Calculated properties

compound & space group & theory & static dielectric constant & experiment \\
\hline
Ca2MnVO7 & Cm & r2SCAN+U and HSE06 & 10 & - \\
Ca3Sc2Si3O12 & Ia-3d & r2SCAN & 11 & - \\
monoclinic Ba$_{2}$FeN$_{2}$ & C2/m & r2SCAN+U and HSE06 & 25 & - \\
trigonal CaAs$_{2}$O$_{6}$ & P$\bar{3}$1m & r2SCAN & 10 & - \\
orthorhombic MgGeN$_{2}$ & - & r2SCAN & 9 & - \\
tetragonal SrSnN$_{2}$ & I$\bar{4}$2d & r2SCAN & 15 & - \\
rhombohedral Ag$_{3}$AuS$_{2}$ & R32 & r2SCAN & 13 & - \\
monoclinic InSe & - & r2SCAN and r2SCAN+rVV10 & 16 & InSe (phase not stated): static permittivity = 10.6 \\
Cs4Ni3F10 & Cmce & r2SCAN+U and HSE06 & 7 & - \\
monoclinic BaAl$_{2}$Cl$_{8}$ & P2/c & r2SCAN and r2SCAN+rVV10 & 5 & - \\
monoclinic AgCrP$_{2}$Se$_{6}$ & C2 & r2SCAN+rVV10 and PBEsol+U & 14 & - \\
orthorhombic C$_{4}$H$_{8}$ClLiO$_{2}$ & P2$_{1}$2$_{1}$2$_{1}$ & r2SCAN and r2SCAN+rVV10 & 3 & - \\